Relaxed structures from a DFT study of the step O-Ru(EtCp)* + N2H4 → O-Ru(NHNH2)* + EtCpH (earlier: Ru(EtCp)(dmpd) binds at O-H and loses dmpd as Hdmpd; dmpd = 2,4-dimethylpentadienyl) on α-cristobalite SiO2(101) with 4.9 single silanols per nm²

They can include metastable forms, forms that only their symmetry keeps from distorting, and reference structures, such as a clean host or a free molecule. Many lattices were held, and may come from another functional. Learned potentials proposed many of the starting structures, and made any amorphous part.

A slab (7 C, 24 H, 64 O, 1 Ru and 32 Si atoms), relaxed in r2SCAN+rVV10 with the first 40 atoms held:
128
Lattice="12.8567 0 0 -2.0524 12.6918 0 0 0 22" pbc="T T F"
H 7.08 2.814 4.75
H 3.353 5.987 4.75
H -0.375 9.16 4.75
H 8.755 12.333 4.75
H 1.73 0.184 5.224
H 10.859 3.357 5.224
H 7.132 6.53 5.224
H 3.405 9.703 5.224
O 5.86 1.102 6.082
Si 6.589 2.542 6.105
O 2.133 4.275 6.082
Si 2.862 5.715 6.105
O 11.262 7.448 6.082
Si -0.866 8.888 6.105
O 7.535 10.621 6.082
Si 8.264 12.061 6.105
O 9.267 0.518 6.524
O 5.539 3.691 6.524
O 1.812 6.864 6.524
O 10.941 10.037 6.524
Si 2.254 0.295 6.593
O 0 2.816 6.648
Si 11.383 3.467 6.593
O 9.129 5.989 6.648
Si 7.656 6.64 6.593
O 5.402 9.162 6.648
Si 3.929 9.813 6.593
O 1.675 12.335 6.648
O 2.383 1.84 7.04
O 11.512 5.013 7.04
O 7.785 8.186 7.04
O 4.058 11.358 7.04
Si 5.232 0.017 7.095
Si 1.505 3.19 7.095
Si 10.634 6.363 7.095
Si 6.907 9.536 7.095
O 7.806 2.577 7.164
O 4.078 5.75 7.164
O 0.351 8.923 7.164
O 9.481 12.096 7.164
Si 9.105 1.72 7.602
O 10.407 2.676 7.616
Si 5.377 4.889 7.604
O 6.679 5.847 7.617
Si 1.652 8.067 7.607
O 2.958 9.018 7.614
Si 10.781 11.238 7.603
O -0.777 12.197 7.614
O 5.277 0.69 8.551
O 1.52 3.823 8.581
O 10.651 7.002 8.576
O 6.899 10.168 8.584
O 8.919 1.149 9.106
O 5.178 4.297 9.095
O 1.469 7.513 9.116
O 10.584 10.663 9.1
O 1.706 11.701 9.863
Si 4.535 0.424 9.954
O 0.003 2.213 10.006
Si 0.84 3.603 10.024
O 9.149 5.368 9.986
Si 9.956 6.774 10.008
O 5.447 8.528 10.044
Si 6.232 9.943 10.033
O 3.517 1.642 10.246
O -0.14 4.848 10.347
O 8.949 7.997 10.327
O 5.218 11.158 10.374
Si 9.371 1.381 10.645
Si 5.616 4.506 10.641
Si 11.068 10.893 10.632
Si 1.905 7.778 10.658
O 10.831 0.769 10.941
O 7.099 3.926 10.911
O -0.32 10.302 10.891
O 9.481 2.95 11.009
O 5.711 6.076 10.999
O 3.36 7.145 10.966
O 2.028 9.34 11.018
O -1.698 12.466 10.987
O 5.697 0.478 11.088
Si 12.385 1.149 11.142
Si 8.642 4.325 11.128
Si 1.23 10.759 11.123
O 1.984 3.579 11.17
O 11.102 6.786 11.151
Si 4.922 7.472 11.168
O 7.404 9.982 11.153
Si 3.307 2.686 11.469
Si -0.404 5.96 11.496
Si 8.733 9.115 11.481
Si 4.957 12.33 11.456
O 8.299 0.602 11.585
O 4.569 3.7 11.578
O 0.831 7 11.598
O 10.002 10.109 11.577
O 1.569 11.576 12.445
O -0.209 1.806 12.612
O 8.883 5.016 12.588
O 5.203 8.089 12.649
H 3.266 0.9 12.809
O 3.011 1.844 12.829
H 0.708 1.751 12.92
H 9.793 4.975 12.914
O -0.735 5.228 12.916
H 6.135 8.111 12.911
O 8.399 8.379 12.901
O 4.596 11.658 12.927
H 8.75 7.489 13.027
H -0.339 4.362 13.071
H 5.287 11.129 13.34
H 0.02 8.871 13.462
H 2.593 8.002 13.944
H -0.59 11.286 13.908
Ru 2.724 10.809 13.976
H 10.89 10.193 14.119
C -0.041 9.273 14.48
C -0.987 10.467 14.514
C 2.542 8.849 14.617
C 1.342 9.58 14.955
H -0.447 8.458 15.097
H 4.686 9.099 15.237
C 3.662 9.439 15.301
H -1.129 10.834 15.534
C 1.756 10.657 15.811
C 3.18 10.562 16.029
H 1.112 11.43 16.209
H 3.775 11.243 16.621

A slab (7 C, 24 H, 64 O, 1 Ru and 32 Si atoms), relaxed in rev-vdW-DF2 with the first 40 atoms held:
128
Lattice="12.8567 0 0 -2.0524 12.6918 0 0 0 22" pbc="T T F"
H 7.08 2.814 4.75
H 3.353 5.987 4.75
H -0.375 9.16 4.75
H 8.755 12.333 4.75
H 1.73 0.184 5.224
H 10.859 3.357 5.224
H 7.132 6.53 5.224
H 3.405 9.703 5.224
O 5.86 1.102 6.082
Si 6.589 2.542 6.105
O 2.133 4.275 6.082
Si 2.862 5.715 6.105
O 11.262 7.448 6.082
Si -0.866 8.888 6.105
O 7.535 10.621 6.082
Si 8.264 12.061 6.105
O 9.267 0.518 6.524
O 5.539 3.691 6.524
O 1.812 6.864 6.524
O 10.941 10.037 6.524
Si 2.254 0.295 6.593
O 0 2.816 6.648
Si 11.383 3.467 6.593
O 9.129 5.989 6.648
Si 7.656 6.64 6.593
O 5.402 9.162 6.648
Si 3.929 9.813 6.593
O 1.675 12.335 6.648
O 2.383 1.84 7.04
O 11.512 5.013 7.04
O 7.785 8.186 7.04
O 4.058 11.358 7.04
Si 5.232 0.017 7.095
Si 1.505 3.19 7.095
Si 10.634 6.363 7.095
Si 6.907 9.536 7.095
O 7.806 2.577 7.164
O 4.078 5.75 7.164
O 0.351 8.923 7.164
O 9.481 12.096 7.164
Si 9.107 1.716 7.625
O 10.417 2.677 7.648
Si 5.378 4.884 7.626
O 6.689 5.848 7.648
Si 1.653 8.062 7.63
O 2.967 9.019 7.646
Si 10.782 11.233 7.625
O -0.767 12.198 7.646
O 5.28 0.695 8.565
O 1.522 3.834 8.592
O 10.655 7.014 8.586
O 6.9 10.179 8.595
O 8.909 1.134 9.137
O 5.164 4.279 9.124
O 1.455 7.498 9.147
O 10.568 10.645 9.129
O 1.705 11.684 9.888
Si 4.527 0.425 9.974
O 0.011 2.192 10.025
Si 0.832 3.605 10.042
O 9.154 5.349 10.001
Si 9.948 6.777 10.024
O 5.447 8.512 10.062
Si 6.221 9.947 10.051
O 3.488 1.645 10.258
O 8.912 7.995 10.337
O -0.176 4.846 10.359
O 5.182 11.159 10.389
Si 9.386 1.359 10.684
Si 5.629 4.48 10.678
Si 1.916 7.752 10.699
Si 11.076 10.861 10.67
O 7.115 3.866 10.937
O -0.309 10.235 10.913
O 10.847 0.712 10.971
O 5.763 6.058 11.043
O 3.373 7.085 10.994
O -1.651 12.442 11.038
O 5.683 0.502 11.132
O 9.533 2.935 11.061
O 2.075 9.322 11.072
Si 12.405 1.126 11.183
O 1.977 3.611 11.207
Si 8.659 4.306 11.166
O 11.092 6.817 11.188
Si 4.939 7.451 11.208
O 7.391 10.009 11.192
Si 1.239 10.736 11.164
Si 3.29 2.682 11.507
Si -0.423 5.954 11.534
Si 8.711 9.105 11.519
Si 4.942 12.329 11.499
O 8.305 0.59 11.644
O 4.577 3.682 11.639
O 10.005 10.086 11.638
O 0.836 6.981 11.66
O 1.551 11.573 12.497
O 8.886 5.019 12.634
O -0.197 1.801 12.662
O 5.213 8.078 12.699
H 3.225 0.867 12.842
O 2.957 1.82 12.864
O 8.347 8.347 12.937
H 0.734 1.746 12.968
H 9.808 4.976 12.964
O -0.786 5.204 12.955
H 8.689 7.439 13.049
H 6.158 8.103 12.96
O 4.574 11.644 12.98
H -0.4 4.32 13.1
H 5.281 11.119 13.396
H -0.032 8.865 13.562
Ru 2.699 10.825 14.046
H -0.672 11.292 13.998
H 2.56 8 14.052
H 10.819 10.172 14.241
C -0.084 9.279 14.585
C -1.049 10.465 14.622
C 2.51 8.865 14.715
C 1.306 9.605 15.044
H -0.476 8.459 15.219
H 4.665 9.114 15.342
C 3.634 9.463 15.398
H -1.183 10.843 15.649
C 1.723 10.697 15.889
C 3.152 10.601 16.112
H 1.076 11.48 16.284
H 3.752 11.292 16.703

A slab (7 C, 24 H, 64 O, 1 Ru and 32 Si atoms), relaxed in PBEsol with the first 40 atoms held:
128
Lattice="12.8567 0 0 -2.0524 12.6918 0 0 0 22" pbc="T T F"
H 7.08 2.814 4.75
H 3.353 5.987 4.75
H -0.375 9.16 4.75
H 8.755 12.333 4.75
H 1.73 0.184 5.224
H 10.859 3.357 5.224
H 7.132 6.53 5.224
H 3.405 9.703 5.224
O 5.86 1.102 6.082
Si 6.589 2.542 6.105
O 2.133 4.275 6.082
Si 2.862 5.715 6.105
O 11.262 7.448 6.082
Si -0.866 8.888 6.105
O 7.535 10.621 6.082
Si 8.264 12.061 6.105
O 9.267 0.518 6.524
O 5.539 3.691 6.524
O 1.812 6.864 6.524
O 10.941 10.037 6.524
Si 2.254 0.295 6.593
O 0 2.816 6.648
Si 11.383 3.467 6.593
O 9.129 5.989 6.648
Si 7.656 6.64 6.593
O 5.402 9.162 6.648
Si 3.929 9.813 6.593
O 1.675 12.335 6.648
O 2.383 1.84 7.04
O 11.512 5.013 7.04
O 7.785 8.186 7.04
O 4.058 11.358 7.04
Si 5.232 0.017 7.095
Si 1.505 3.19 7.095
Si 10.634 6.363 7.095
Si 6.907 9.536 7.095
O 7.806 2.577 7.164
O 4.078 5.75 7.164
O 0.351 8.923 7.164
O 9.481 12.096 7.164
Si 9.107 1.717 7.625
O 10.415 2.676 7.636
Si 5.38 4.89 7.626
O 6.689 5.847 7.636
Si 1.654 8.067 7.628
O 2.966 9.018 7.633
Si 10.782 11.236 7.621
O -0.769 12.197 7.635
O 5.273 0.669 8.573
O 1.516 3.819 8.592
O 10.649 6.997 8.587
O 6.935 10.173 8.585
O 8.915 1.165 9.148
O 5.177 4.348 9.149
O 10.573 10.668 9.13
O 1.46 7.554 9.163
O 1.678 11.697 9.932
Si 4.528 0.418 9.987
O -0.023 2.198 10.02
Si 0.818 3.595 10.034
O 9.144 5.336 10.004
Si 9.941 6.759 10.02
O 5.436 8.503 10.001
Si 6.227 9.927 10.014
O 3.519 1.66 10.255
O -0.172 4.848 10.34
O 8.911 7.98 10.321
O 5.19 11.145 10.303
Si 9.331 1.37 10.714
Si 5.585 4.545 10.718
Si 1.872 7.803 10.726
Si 11.029 10.888 10.683
O 10.803 0.782 11.038
O 7.07 3.968 11.019
O 3.341 7.183 11.039
O -0.353 10.3 10.966
O 5.688 0.472 11.136
O 9.423 2.937 11.125
O 5.679 6.111 11.141
O -1.736 12.463 11.065
Si 12.367 1.168 11.205
O 1.959 3.594 11.194
Si 8.628 4.348 11.204
O 11.083 6.802 11.177
Si 4.906 7.533 11.21
O 1.997 9.359 11.153
O 7.369 9.977 11.173
Si 1.19 10.785 11.223
Si 3.277 2.682 11.5
Si -0.435 5.941 11.519
Si 8.69 9.081 11.502
Si 4.928 12.253 11.461
O 8.267 0.538 11.637
O 4.536 3.71 11.644
O 9.964 10.08 11.625
O 0.808 6.98 11.655
O 1.49 11.636 12.548
O 8.92 5.1 12.638
O 5.229 8.298 12.636
O -0.173 1.868 12.656
H 3.176 0.847 12.806
O 2.928 1.811 12.842
H 0.779 1.82 12.909
H 9.864 5.072 12.913
O -0.808 5.17 12.921
H 6.18 8.254 12.893
O 8.308 8.303 12.901
H 4.918 10.51 12.911
O 4.54 11.418 12.85
H -0.467 4.258 13.021
H 8.601 7.369 12.964
H -0.691 10.813 13.936
H 0.563 8.599 14.194
Ru 2.693 11.194 14.15
H 11.098 9.462 14.401
C -0.917 10.089 14.737
H 3.208 8.58 15.071
C 0.307 9.245 15.055
C 2.887 9.568 15.413
C 1.512 10.042 15.427
H -1.257 10.655 15.621
H 0.082 8.549 15.889
C 3.751 10.607 15.897
C 1.557 11.407 15.876
H 4.837 10.553 15.995
H 0.7 12.077 15.968
C 2.937 11.756 16.144
H 5.349 0.044 16.469

A slab (18 H, 2 N, 64 O, 1 Ru and 32 Si atoms, net moment 2 μB), relaxed in r2SCAN+rVV10 with the first 40 atoms held:
117
Lattice="12.8567 0 0 -2.0524 12.6918 0 0 0 21" pbc="T T F"
H 7.08 2.814 4.75
H 3.353 5.987 4.75
H -0.375 9.16 4.75
H 8.755 12.333 4.75
H 1.73 0.184 5.224
H 10.859 3.357 5.224
H 7.132 6.53 5.224
H 3.405 9.703 5.224
O 5.86 1.102 6.082
Si 6.589 2.542 6.105
O 2.133 4.275 6.082
Si 2.862 5.715 6.105
O 11.262 7.448 6.082
Si -0.866 8.888 6.105
O 7.535 10.621 6.082
Si 8.264 12.061 6.105
O 9.266 0.518 6.524
O 5.539 3.691 6.524
O 1.812 6.864 6.524
O 10.942 10.037 6.524
Si 2.254 0.294 6.593
O 0 2.816 6.648
Si 11.383 3.467 6.593
O 9.129 5.989 6.648
Si 7.656 6.64 6.593
O 5.402 9.162 6.648
Si 3.929 9.813 6.593
O 1.675 12.335 6.648
O 2.383 1.84 7.04
O 11.512 5.013 7.04
O 7.785 8.186 7.04
O 4.058 11.358 7.04
Si 5.232 0.017 7.095
Si 1.505 3.19 7.095
Si 10.634 6.363 7.095
Si 6.907 9.536 7.095
O 7.806 2.577 7.164
O 4.078 5.75 7.164
O 0.351 8.923 7.164
O 9.48 12.096 7.164
Si 9.109 1.72 7.604
O 10.408 2.678 7.619
Si 5.377 4.893 7.612
O 6.682 5.847 7.617
Si 1.649 8.062 7.603
O 2.953 9.019 7.615
Si 10.782 11.237 7.608
O -0.775 12.197 7.615
O 1.51 3.891 8.536
O 5.185 0.645 8.592
O 10.647 7.008 8.574
O 6.979 10.183 8.564
O 8.935 1.146 9.11
O 5.198 4.35 9.131
O 1.45 7.455 9.086
O 10.601 10.668 9.109
O 5.452 8.538 9.935
O 0.128 2.201 9.977
Si 0.849 3.654 9.977
O 9.176 5.377 10.013
Si 9.972 6.792 10.016
Si 6.265 9.937 9.976
Si 4.558 0.468 10.077
O 5.25 11.169 10.239
O 1.726 11.757 10.174
O -0.218 4.824 10.306
O 8.961 8.011 10.339
O 3.599 1.706 10.466
Si 9.431 1.374 10.639
Si 1.914 7.708 10.619
Si 11.084 10.889 10.647
Si 5.655 4.585 10.672
O 10.912 0.814 10.906
O 3.394 7.099 10.869
O 2.044 9.271 10.941
O -0.326 10.249 10.917
O 9.482 2.94 11.014
O 2.042 3.774 11.046
O 7.121 3.969 10.952
O 5.786 6.158 11.037
O -1.648 12.462 10.996
O 5.828 0.512 11.117
Si 12.473 1.169 11.128
Si 4.925 7.523 11.095
O 7.383 9.969 11.143
Si 8.676 4.331 11.152
O 11.125 6.815 11.152
Si 1.219 10.638 11.268
Si 5.066 12.274 11.392
Si -0.411 5.934 11.476
Si 8.73 9.131 11.49
O 8.404 0.534 11.587
Si 3.291 2.879 11.557
O 0.869 6.914 11.574
O 9.983 10.142 11.584
O 4.611 3.828 11.653
O 5.14 8.294 12.528
O -0.128 1.869 12.577
O 8.943 4.988 12.622
H 0.81 1.931 12.845
H 4.822 10.47 12.776
O 1.483 11.089 12.764
O 4.707 11.437 12.783
H 9.872 4.987 12.902
O -0.763 5.181 12.881
H 6.043 8.247 12.878
O 8.375 8.406 12.908
O 2.751 2.34 12.968
H -0.385 4.303 13.015
H 8.78 7.548 13.08
Ru 2.832 12.295 13.6
H 3.236 1.83 13.707
H 5.626 2.12 14.383
N 3.996 0.97 14.769
N 5.404 1.214 14.792
H 3.717 0.612 15.684
H 5.834 1.12 15.707

A slab (18 H, 2 N, 64 O, 1 Ru and 32 Si atoms, net moment 2 μB), relaxed in rev-vdW-DF2 with the first 40 atoms held:
117
Lattice="12.8567 0 0 -2.0524 12.6918 0 0 0 21" pbc="T T F"
H 7.08 2.814 4.75
H 3.353 5.987 4.75
H -0.375 9.16 4.75
H 8.755 12.333 4.75
H 1.73 0.184 5.224
H 10.859 3.357 5.224
H 7.132 6.53 5.224
H 3.405 9.703 5.224
O 5.86 1.102 6.082
Si 6.589 2.542 6.105
O 2.133 4.275 6.082
Si 2.862 5.715 6.105
O 11.262 7.448 6.082
Si -0.866 8.888 6.105
O 7.535 10.621 6.082
Si 8.264 12.061 6.105
O 9.266 0.518 6.524
O 5.539 3.691 6.524
O 1.812 6.864 6.524
O 10.942 10.037 6.524
Si 2.254 0.294 6.593
O 0 2.816 6.648
Si 11.383 3.467 6.593
O 9.129 5.989 6.648
Si 7.656 6.64 6.593
O 5.402 9.162 6.648
Si 3.929 9.813 6.593
O 1.675 12.335 6.648
O 2.383 1.84 7.04
O 11.512 5.013 7.04
O 7.785 8.186 7.04
O 4.058 11.358 7.04
Si 5.232 0.017 7.095
Si 1.505 3.19 7.095
Si 10.634 6.363 7.095
Si 6.907 9.536 7.095
O 7.806 2.577 7.164
O 4.078 5.75 7.164
O 0.351 8.923 7.164
O 9.48 12.096 7.164
Si 9.11 1.715 7.626
Si 5.378 4.889 7.634
O 6.692 5.847 7.648
Si 1.65 8.057 7.625
O 2.963 9.02 7.647
Si 10.783 11.232 7.63
O -0.765 12.197 7.646
O 10.418 2.678 7.651
O 1.513 3.901 8.547
O 5.186 0.655 8.604
O 10.651 7.018 8.585
O 6.984 10.193 8.575
O 8.922 1.133 9.142
O 1.437 7.438 9.115
O 10.587 10.654 9.141
O 5.185 4.338 9.163
O 0.14 2.181 9.996
Si 0.845 3.654 9.996
O 9.184 5.356 10.031
Si 9.967 6.791 10.036
O 5.461 8.518 9.953
Si 6.261 9.939 9.993
Si 4.554 0.471 10.099
O 5.219 11.167 10.25
O 1.733 11.739 10.196
O -0.249 4.819 10.322
O 8.931 8.007 10.354
O 3.567 1.705 10.486
Si 9.444 1.348 10.678
Si 5.668 4.561 10.713
Si 1.928 7.679 10.656
Si 11.097 10.863 10.686
O 10.93 0.753 10.927
O 3.412 7.04 10.894
O -0.31 10.189 10.937
O 7.136 3.911 10.977
O 2.097 9.25 10.989
O 9.533 2.921 11.072
O 2.038 3.806 11.081
O 5.834 6.141 11.094
Si 4.943 7.504 11.135
O -1.598 12.442 11.053
O 5.827 0.539 11.153
Si 12.491 1.148 11.169
Si 8.694 4.31 11.193
O 11.12 6.84 11.19
O 7.378 9.998 11.178
Si 1.236 10.613 11.302
Si 5.052 12.264 11.432
Si -0.425 5.924 11.516
Si 8.715 9.123 11.53
O 8.413 0.511 11.646
Si 3.276 2.879 11.6
O 0.878 6.893 11.633
O 9.993 10.121 11.645
O 4.621 3.811 11.717
O -0.128 1.87 12.624
O 5.142 8.299 12.575
O 8.944 4.989 12.671
H 4.795 10.423 12.804
O 1.484 11.069 12.817
O 4.678 11.403 12.821
H 0.823 1.94 12.897
O -0.805 5.155 12.923
H 6.054 8.248 12.933
O 8.327 8.381 12.948
O 2.71 2.333 13.015
H -0.445 4.254 13.04
H 9.884 4.986 12.958
H 8.71 7.497 13.103
Ru 2.823 12.272 13.66
H 3.216 1.824 13.76
H 5.643 2.107 14.414
N 3.99 0.967 14.812
N 5.404 1.2 14.839
H 3.695 0.629 15.742
H 5.836 1.111 15.765

A slab (18 H, 2 N, 64 O, 1 Ru and 32 Si atoms, net moment 2 μB), relaxed in PBEsol with the first 40 atoms held:
117
Lattice="12.8567 0 0 -2.0524 12.6918 0 0 0 21" pbc="T T F"
H 7.08 2.814 4.75
H 3.353 5.987 4.75
H -0.375 9.16 4.75
H 8.755 12.333 4.75
H 1.73 0.184 5.224
H 10.859 3.357 5.224
H 7.132 6.53 5.224
H 3.405 9.703 5.224
O 5.86 1.102 6.082
Si 6.589 2.542 6.105
O 2.133 4.275 6.082
Si 2.862 5.715 6.105
O 11.262 7.448 6.082
Si -0.866 8.888 6.105
O 7.535 10.621 6.082
Si 8.264 12.061 6.105
O 9.266 0.518 6.524
O 5.539 3.691 6.524
O 1.812 6.864 6.524
O 10.942 10.037 6.524
Si 2.254 0.294 6.593
O 0 2.816 6.648
Si 11.383 3.467 6.593
O 9.129 5.989 6.648
Si 7.656 6.64 6.593
O 5.402 9.162 6.648
Si 3.929 9.813 6.593
O 1.675 12.335 6.648
O 2.383 1.84 7.04
O 11.512 5.013 7.04
O 7.785 8.186 7.04
O 4.058 11.358 7.04
Si 5.232 0.017 7.095
Si 1.505 3.19 7.095
Si 10.634 6.363 7.095
Si 6.907 9.536 7.095
O 7.806 2.577 7.164
O 4.078 5.75 7.164
O 0.351 8.923 7.164
O 9.48 12.096 7.164
Si 9.112 1.718 7.622
O 10.415 2.68 7.638
Si 5.379 4.893 7.63
O 6.69 5.848 7.635
Si 1.651 8.059 7.619
O 2.959 9.021 7.635
Si 10.784 11.236 7.627
O -0.766 12.196 7.634
O 1.514 3.895 8.543
O 5.178 0.63 8.611
O 10.649 7.009 8.583
O 6.978 10.183 8.575
O 8.943 1.162 9.147
O 1.452 7.442 9.109
O 10.597 10.689 9.148
O 5.203 4.37 9.168
O 5.416 8.542 9.946
O 0.129 2.183 9.984
Si 0.838 3.65 9.985
O 9.152 5.372 10.02
Si 9.958 6.789 10.027
Si 6.246 9.941 9.988
Si 4.546 0.472 10.106
O 5.229 11.186 10.238
O 1.694 11.764 10.224
O -0.254 4.815 10.293
O 8.938 8.015 10.334
O 3.589 1.73 10.474
Si 9.419 1.39 10.693
Si 5.637 4.609 10.727
Si 1.89 7.696 10.66
Si 11.057 10.899 10.706
O 10.907 0.843 10.996
O 7.103 3.993 11.046
O 3.376 7.101 10.956
O 2.018 9.266 10.977
O -0.353 10.249 11.002
O 9.461 2.957 11.097
O 2.026 3.808 11.066
O 5.778 6.186 11.111
O -1.667 12.47 11.095
O 5.815 0.526 11.159
Si 12.478 1.203 11.195
Si 8.668 4.365 11.213
O 11.104 6.822 11.18
Si 4.91 7.556 11.152
O 7.359 9.981 11.171
Si 1.203 10.639 11.325
Si 5.05 12.264 11.43
Si -0.444 5.903 11.494
Si 8.698 9.113 11.515
O 8.394 0.527 11.639
Si 3.264 2.888 11.59
O 0.845 6.886 11.617
O 9.953 10.133 11.639
O 4.589 3.844 11.711
O -0.075 1.965 12.613
O 5.161 8.373 12.569
O 8.982 5.071 12.663
H 0.896 2.031 12.848
H 4.807 10.405 12.781
O 1.509 11.058 12.839
O 4.688 11.39 12.808
H -0.502 4.187 12.95
H 9.939 5.059 12.903
O 12.027 5.11 12.881
H 6.095 8.328 12.877
O 8.308 8.347 12.915
O 2.696 2.33 12.992
H 8.644 7.434 13.016
Ru 2.854 12.28 13.594
H 3.222 1.786 13.746
H 5.594 2.143 14.272
N 3.983 0.969 14.695
N 5.378 1.241 14.72
H 3.681 0.652 15.631
H 5.808 1.189 15.652
